First-principles data

optPBE-vdW run on BiSb3S4Te2 (space group Cm, no. 8) finished: atomic volume = 28.8 Å³/atom
PET-MAD-S 1.6 (machine-learned potential) run on ordered Si0.5Sn0.5 (space group R-3m, no. 166) finished: atomic volume = 27.0 Å³/atom